Computed values

hydroxylated α-cristobalite SiO<sub>2</sub>(101) (single silanols, 4.9 OH/nm²), band of the O-H stretch of hydrogen-bonded OH bonded to Si (one mode per cell) at the reacting site before the step Hf-O-H* + Zr(NMe2)4 → Hf-O-Zr(NMe2)3* + HNMe2 (earlier: HfCl4 binds at O-H and loses Cl as HCl, then H2O replaces the grafted group's Cl with OH, releasing HCl (three times)), 1.6 nm² cell by r2SCAN+rVV10 (remark: such values missed their lab check in r2SCAN+rVV10) → harmonic wavenumber 3357 cm-1, harmonic wavenumber with D in place of H 2453 cm-1